Calculations on C on O's site in alpha-Al2O3 [R-3c] (charge +3, C1 symmetry, local vibrational mode: the highest of 2) with r2SCAN meta-GGA (remark: its lab check passed, but had no case like this) yield an isotope shift of the harmonic wavenumber (¹³C in place of ¹²C at the defect's C) of -25.6 cm-1 and an isotope shift of the harmonic wavenumber (¹⁸O in place of ¹⁶O at an O 1.42 Å from the defect's C) of -13.4 cm-1. With harmonic transition-state theory on rev-vdW-DF2, we obtain for RhO(CH₂CHCH₂)(ads) → Rh(CH₂CHCH₂)(ads) + O(ads) on the Rh(211) surface (remark: this method missed its lab check on barriers) a log10 of the forward rate constant in s⁻¹ (200 °C) of 8.1, a log10 of the forward rate constant in s⁻¹ (300 °C) of 9.0, a log10 of the forward rate constant in s⁻¹ (400 °C) of 9.7 and a log10 of the backward rate constant in s⁻¹ (300 °C, per site at unit coverages) of 7.4. Calculations on a pair of neutral I and Pt atoms in vacuum (state: lowest found, energy reference: free atoms) with scalar-relativistic PBE0 (remark: not checked against measurements) yield an interaction energy (0.9 Å apart) of 529.3 eV, an interaction energy (1 Å apart) of 335.2 eV and an interaction energy (1.1 Å apart) of 213.2 eV. Calculations on a chlorine interstitial in Ag [Fm-3m, no. 225] with DFT (PBEsol) (remark: not checked against measurements) yield a formation energy relative to that of Cl's most stable site of 2.23 eV.